{"compound": "Pt4Sn4S8Te3Se5", "space_group": "No. 8", "method": "PBE+D3(BJ)", "average volume per atom [Å³ per atom]": 22.0}
{"compound": "Ge2PbC3", "space_group": "P3m1", "system": "neutral C vacancy (site 2 of 3), 24-atom cell, from the pure elements", "method": "vdW-DF-cx", "remark": "doubtful: it includes the strain energy of another functional's geometry", "E_f [eV]": -2.84}
{"compound": "WGeSi", "space_group": "I4mm", "system": "(100) surface, 6.6 Å film", "method": "revPBE", "work function [eV]": 4.73}
{"compound": "barium manganese arsenide (BaMn2As2)", "space_group": "No. 139", "system": "Si_As, 1 in every 10 substituted", "method": "DFT (PBE)", "remark": "not the ground state", "lattice parameter a [Å]": 3.905, "cell parameter along the c axis [Å]": 13.44, "mean dopant-site bond length (CN = 4) [Å]": 2.353, "relative change in mean atomic volume [%]": -0.059}
{"compound": "NbS2Cl2", "space_group": "No. 12", "system": "2D sheet, 1L", "experiment": "bulk NbS2Cl2 (C2/m): band gap = 1.89 eV (single crystal, 298 K, indirect, optical absorption)", "method": "HSE06@PBE", "computed bandgap [eV]": 2.52}
{"compound": "MoAlGe", "space_group": "P3212", "method": "LAK", "mean density of states in a window of roughly ±0.4 eV centred on E_F [states/eV per atom]": 0.441}
{"compound": "ScNaNCl", "space_group": "No. 160", "method": "DFT (PBEsol)", "polycrystalline shear modulus in the Voigt-Reuss-Hill approximation [GPa]": 44.79, "Young's modulus E in the Hill approximation [GPa]": 111.2, "elastic constant C11 [GPa]": 172.2, "elastic constant C12 [GPa]": 54.64, "elastic constant C13 [GPa]": 25.33, "elastic constant C33 [GPa]": 111.9}
{"compound": "Zr3HfO8", "space_group": "No. 38", "system": "V_O[0] (site 5 of 6), 24 atoms per supercell", "method": "DFT-LDA", "computed max. energy gap near E_F [eV]": 2.850, "computed energy gap between occupied and unoccupied states [eV]": 0.912}
{"compound": "L10 FePt (110)", "system": "film 9.5 angstroms in thickness", "method": "AM05", "work function [eV]": 4.72}
{"compound": "B1 cesium iodide (110)", "system": "film 13.9 angstroms in thickness", "experiment": "CsI (Pm-3m): ionisation energy = 6.4 eV (photoemission threshold)", "method": "DFT (PBEsol)", "VBM depth below vacuum [eV]": 5.14}
{"compound": "NiCoSi2", "system": "(110)-oriented slab, ~9 Å slab cut parallel to {110} of the tetragonal parent structure, with Au occupying the outermost Co sites", "method": "DFT (PBE)", "work function [eV]": 4.77}
{"compound": "Ga3AlN4", "space_group": "Pm", "system": "Ge substituting for Al, 1 in 4", "method": "DFT (PBEsol)", "lattice parameter a [Å]": 5.186, "unit cell dimension b [Å]": 3.176, "cell parameter along the c axis [Å]": 5.501, "mean dopant-site bond length (CN = 4) [Å]": 1.907, "relative change in mean atomic volume [%]": 1.697}
{"compound": "hafnium carbide (HfC)", "space_group": "No. 139", "system": "P_C, doped with 6.25% phosphorus and biaxially strained by +1% in the (001) plane", "method": "DFT (PBEsol)", "mean density of states in a window of roughly ±0.4 eV centred on E_F [states/eV per atom]": 0.155}
{"compound": "B2 ZnTi (110)", "system": "film 13.2 angstroms in thickness", "method": "DFT (PBE)", "remark": "doubtful: it includes the strain energy of another functional's geometry", "surface energy [J/m²]": 1.83}
{"compound": "FeNi (11-20)", "space_group": "No. 187", "system": "film 4.9 angstroms in thickness", "method": "DFT (PBEsol)", "average distance from each atom to its closest neighbor [Å]": 2.393, "z_max − z_min of the slab's atomic positions [Å]": 3.610, "shortest interatomic distance [Å]": 2.386}
{"compound": "W2GeSi3", "space_group": "No. 6", "system": "Si_W[0] (next to 2 Ge and 8 Si), 24 atoms per supercell", "method": "DFT (PBEsol)", "average nearest-neighbor outward relaxation at the defect site [Å]": 0.022, "maximum displacement of a host atom from its unrelaxed position [Å]": 0.187}
{"compound": "Ge4SSeTe2", "space_group": "No. 6", "system": "Cl_Se, 1 in every 4 substituted", "method": "DFT (PBEsol)", "ΔE_sub [eV]": 0.26}
{"compound": "ZrHfN2", "space_group": "No. 166", "system": "V_N[0], 28-atom cell, chemical potentials of the pure elements", "method": "DFT (PBEsol)", "E_f [eV]": 3.56}
{"compound": "AuSr2C (001)", "space_group": "No. 63", "system": "film 10.0 angstroms in thickness", "method": "DFT (PBEsol)", "work function [eV]": 2.92}
{"compound": "NiCuAl", "space_group": "I4mm", "system": "(100) surface, 4.4 Å film", "method": "DFT (PBE)", "remark": "doubtful: it includes the strain energy of another functional's geometry", "surface energy [J/m²]": 1.87}
{"compound": "In3Ag2 (0001)", "space_group": "No. 164", "system": "film 11.7 angstroms in thickness", "method": "DFT (r2SCAN)", "work function [eV]": 4.27}
{"compound": "ZnSnF6", "space_group": "Pm", "system": "Hf substituting for Sn, 1 in 4", "method": "DFT (PBE)", "lattice parameter a [Å]": 4.204, "unit cell dimension b [Å]": 5.704, "cell parameter along the c axis [Å]": 5.060, "mean dopant-site bond length (CN = 6) [Å]": 2.034, "relative change in mean atomic volume [%]": 0.359}
{"compound": "γ-Ni3Mo (100)", "system": "film 6.4 angstroms in thickness", "method": "DFT (PBE)", "mean density of states in a window of roughly ±0.2 eV centred on E_F [states/eV per atom]": 1.056}
{"compound": "1T-SnSe2", "space_group": "P-3m1", "system": "sheet, 3 layers", "method": "PBE+D3(BJ)", "VBM depth below vacuum [eV]": 5.90}
{"compound": "MgZnO2", "space_group": "P3m1", "system": "(11-20) surface, 6.5 Å film", "method": "DFT (PBE)", "electron affinity χ [eV]": 3.13}
{"compound": "Ti3S5Se", "space_group": "No. 156", "system": "As_S (site 2 of 5), 1 in every 20 substituted", "method": "PBE+D3(BJ)", "lattice parameter a [Å]": 3.375, "cell parameter along the c axis [Å]": 16.75, "mean dopant-site bond length (CN = 3) [Å]": 2.585, "relative change in mean atomic volume [%]": -0.338}
{"compound": "paraguanajuatite (bismuth selenide)", "system": "2D sheet, thickness of 3 layers", "method": "DFT-LDA", "electron affinity χ [eV]": 5.29}
{"compound": "orthorhombic tridymite (silica)", "space_group": "No. 20", "system": "V_Si[0], 36 atoms per supercell", "experiment": "undoped SiO2 (amorphous, fused silica): band gap = 9.0 eV (298 K)", "method": "DFT (PBE)", "computed max. energy gap near E_F [eV]": 3.860, "computed energy gap between occupied and unoccupied states [eV]": 0.810}
{"compound": "Zr2Fe", "space_group": "I4/mcm", "method": "DFT (PBEsol)", "mean density of states in a window of roughly ±0.4 eV centred on E_F [states/eV per atom]": 1.091}
{"compound": "Hf3ZrN4", "space_group": "Pmmm", "system": "neutral C interstitial, 32-atom cell, from the pure elements", "method": "PET-OMAD-S (machine-learned potential)", "E_f [eV]": 4.48}
{"compound": "WMoSe4", "space_group": "Pmmn", "system": "sheet, 2 layers", "method": "PET-OMAD-S+D3(BJ) (machine-learned potential)", "energy of cleavage [J/m²]": 0.94}
{"compound": "Bi3V6Sb", "space_group": "No. 160", "method": "SCAN", "remark": "doubtful: it includes the strain energy of another functional's geometry", "mixing enthalpy with respect to R-3m V3Sb2 and R-3m V3Bi2 [meV per atom]": 15.20}